Calculations on trigonal strontium tin telluride (SrSn$_{2}$Te$_{3}$) in P$\bar{3}$m1 with r2SCAN+rVV10 yield a hole conductivity effective mass (directional harmonic mean) of 0.161 m_e.
With DFT (PBEsol), we obtain for YSc6InN8 in C2/m (+3% biaxial strain in the (001) plane, other dimensions held) a hole conductivity effective mass (directional harmonic mean) of 0.388 m_e and a direction-averaged in-plane stress σ$_{ip}$ (positive for tension) of 12.44 GPa.
Calculations on Li2KICl2 in I-42m with r2SCAN meta-GGA (remark: doubtful) yield a hole conductivity effective mass (directional harmonic mean) of 2.146 m_e.
Calculations on triclinic C$_{3}$H$_{6}$N$_{8}$ in P$\bar{1}$ with r2SCAN+D4 (remark: doubtful) yield a hole conductivity effective mass (directional harmonic mean) of 2.804 m_e.